DFT results

compound  symmetry  case  theory  result
tetragonal Co2AuAl3  P4/mmm, tetragonal  Au-197 Mossbauer data  DFT-r2SCAN  quadrupole splitting (Au) -0.95 mm/s; field gradient Vzz (Au) -8.94 ×10²¹ V/m²; field gradient's asymmetry (Au) 0.00
tetragonal La5Ru2Ir  I4/mcm, tetragonal  Ir-193 Mossbauer data  DFT-r2SCAN  quadrupole splitting (Ir) -1.76 mm/s; field gradient Vzz (Ir) -11.4 ×10²¹ V/m²; field gradient's asymmetry (Ir) 0.00
monoclinic Ag3Au2Zn9  C2/m, monoclinic  Au-197 Mossbauer data  DFT-r2SCAN  quadrupole splitting (Au) 1.52 mm/s; field gradient Vzz (Au) 14.3 ×10²¹ V/m²; field gradient's asymmetry (Au) 0.04